We ran r²SCANh on ilmenite-type MgGeO3 (R-3) and found that its enthalpy of formation is -2.36 eV atom⁻¹. Experiment gives MgGeO3 (phase not stated) a formation enthalpy of -2.5046 eV/atom (298 K). When SrErZn4 (No. 191) is calculated with r²SCAN, the ρ_calc is 6.51 g/cm³, the decomposition energy (negative if stable) is -33 meV atom⁻¹ and the D(E_F) is 0.50 per eV per atom. We ran r²SCAN on Mg5Ag2 (No. 72) and found that its net magnetic moment μ is 0.00 μB per atom. We ran r²SCAN+rVV10 on CuHf4N3 (No. 166) and found that its modulus of rigidity is 120 GPa and its elastic modulus is 304 GPa. We ran r²SCAN on Ag2ZnSnSeS3 (No. 8) and found that its enthalpy of formation is -0.46 eV atom⁻¹. We ran HSE06, on the structure from r²SCAN+U, of the electrons alone, at long wavelengths on Al2VO5 (No. 63) and found that its optical anisotropy Δn is 0.115 and its index of refraction (n) is 1.979. When LiTa3B8 (No. 191) is calculated with r²SCAN, the B_0 is 200 GPa. We ran the bands' velocities (r²SCAN, with PBEsol's spin-orbit correction) on ZrGeSb (No. 129) (spin-orbit: if heavy) and found that its Drude plasma frequency from r2SCAN, SOC-corrected where applicable is 4.33 eV. We ran r²SCAN on Ba3ZrRu2O9 (No. 194) (remark: the magnetic order is undecided) and found that its maximum local magnetic moment is 0.52 Bohr magnetons, its spontaneous magnetization is 0.11 T, its abs((N_↑ − N_↓)/(N_↑ + N_↓)) at E_F is 93 % and its energy by which FM order is favored over the best competing order is -7 meV per magnetic atom. We ran HSE06 on cubic aluminum phosphide and found that its largest eigenvalue of the κ_l tensor at room temperature (HSE06 + BTE) is 106.06 W m-1 K-1. We ran r²SCAN on the (010) surface of PrTc4Si2 (Cmmm) and found that its γ_surf is 1.58 J/m2. When Mn2Pd5Zn (221) (No. 65) is calculated with r²SCAN, the electron work function is 4.60 eV.